Within HSE06 on r²SCAN geometries, an O atom (bonded to 2 In, 1 Ga and 1 Zn; to 1 In, 1 Ga and 1 Zn without the defect; 3.76 Å from the defect) at interstitial H (charge +1; as a hydroxyl; nearest metals Ga at 2.5 Å, In at 2.7 Å, In at 2.7 Å, In at 2.8 Å and Zn at 3.1 Å) in low-density a-InGaZnO$_4$ model with ρ = 5.53 g·cm⁻³ (remark: such values missed their lab check; a learned potential made the glass) is found to have an oxygen-17 quadrupolar coupling C_Q of 4.76 MHz.